Calculated properties

1. SrPdCuGe₂ (I-4m2), pressurized to 16 GPa: PET-OMAD-S (machine-learned potential) lowest optical phonon at the zone centre (negative if imaginary) 82.33 cm⁻¹
2. CsRbNaAlH6 (F-43m), -0.5% biaxial strain in the (001) plane: r²SCAN (remark: without LO-TO splitting) highest zone-center phonon 1472 cm-1